First-principles data

At the r2SCAN level, Ba7Fe7F34 in C2/m (remark: the magnetic order is undecided) shows a net magnetic moment of 0.09 μB per atom. According to r2SCAN, Co5Pt2 in C2/m has a largest atomic moment of 2.07 μB, a magnetisation of 1.40 T, a size of the spin polarisation at Fermi level of 66 % and a lead of parallel spins over the best other order of 88 meV per magnetic atom. According to r2SCAN, La3Ni2B2N3 in I4/mmm has a shear modulus of 72 GPa and a Young's modulus of 187 GPa. According to r2SCAN, BiIn2Te3(01-13) surface in P-3m1 (remark: on the In side of (01−13), next to In) has a barrier to splitting gaseous H2O in r2SCAN of 0.84 eV, a barrier to splitting adsorbed H2O in r2SCAN of 1.21 eV, a transition-state energy for splitting H2O in r2SCAN of 0.836 eV and an energy of H2O's fragments side by side in r2SCAN of 0.10 eV.